Simulation summary

CaLaAuCu (space group F-43m)
functional: r2SCAN
bulk modulus: 62 GPa

BaZnGe₂O₆ (space group R3̄)
functional: rigid-ion Morse (force field)
bulk modulus: 92 GPa

KVSe₂ (space group P6₃/mmc)
functional: MACE-MPA-0 (machine-learned potential)
bulk modulus: 43 GPa

TaZn₇ (space group Fm3̄m)
functional: PET-OMAD-S (machine-learned potential)
bulk modulus: 111 GPa

Zr₃CrIn₂C₂ (space group P3m1)
functional: r2SCAN
bulk modulus: 123 GPa

HfMoNb (space group P3m1)
functional: PBEsol
bulk modulus: 174 GPa

TiWMoCo (space group Imm2)
functional: r2SCAN
bulk modulus: 216 GPa

Mg5Sn3 (space group P4/mmm), on the lattice of Cd5Sn3
functional: r2SCAN
bulk modulus: 41 GPa

Mo₃Pt₂Cu₃ (space group R32)
functional: r2SCAN
bulk modulus: 201 GPa

MgPb₃Sn₂Se₆ (space group P3m1)
functional: PET-OMat-S (machine-learned potential)
bulk modulus: 47 GPa

Pd2Ga (space group I4/mcm)
functional: PET-MAD-S 1.6 (machine-learned potential)
bulk modulus: 137 GPa

Sn₂TeO₆ (space group P3̄1m)
functional: r2SCAN+D3(BJ)
bulk modulus: 64 GPa

LuCrRh6 (space group P4/mmm)
functional: r2SCAN
bulk modulus: 226 GPa

MgSc3C (space group Cmmm)
functional: MACE-MPA-0 (machine-learned potential)
bulk modulus: 73 GPa

ordered Hg₀.₄Zn₀.₆S₀.₂Se₀.₈ (space group R3m)
functional: MACE-MPA-0 (machine-learned potential)
bulk modulus: 51 GPa

ScRhPtSn (space group I4̄m2)
functional: PET-OMAD-S (machine-learned potential)
bulk modulus: 159 GPa

FePt4Pd4 (space group I4/mmm)
functional: EAM (force field)
bulk modulus: 256 GPa

Pt₆Cu₂Zn (space group Fmmm)
functional: PBEsol
bulk modulus: 241 GPa

SrAuO2 (space group P4/mmm)
functional: r2SCAN
bulk modulus: 112 GPa

LiAgMoO₄ (space group I4̄)
functional: PBEsol
bulk modulus: 39 GPa

Li₃AcSb₂ (space group P3̄m1)
functional: PBEsol
bulk modulus: 42 GPa

BaZrS₃ (space group I4/mcm)
functional: r2SCAN
bulk modulus: 76 GPa

NiAl2B2 (space group P4/mbm)
functional: r2SCAN
bulk modulus: 194 GPa

TiTa₂W₈ (space group C2/m)
functional: EAM (force field)
bulk modulus: 254 GPa

InAl₄BAs₆ (space group Cm)
functional: PET-MAD-S 1.6 (machine-learned potential)
bulk modulus: 70 GPa

RbGaBr₆ (space group P1)
functional: PBEsol
bulk modulus: 6 GPa

CoNiCu₃ (space group Imm2)
functional: EAM (force field)
bulk modulus: 131 GPa

In₆AlP₅Sb₂ (space group R3m)
functional: MACE-MPA-0+D3(BJ) (machine-learned potential)
bulk modulus: 62 GPa

ordered Ga₀.₂Al₀.₈As₀.₈Sb₀.₂ (space group I4̄m2)
functional: PBEsol
bulk modulus: 67 GPa

RbLiHgTe₂ (space group I4̄m2)
functional: AM05
bulk modulus: 22 GPa

Ti₂HfMoC₄ (space group C2/m), on the lattice of Ti2VMoC4
functional: PET-OMat-S (machine-learned potential)
bulk modulus: 382 GPa

CoPt₂PdGe₄ (space group Pm)
functional: PET-OMat-S (machine-learned potential)
bulk modulus: 137 GPa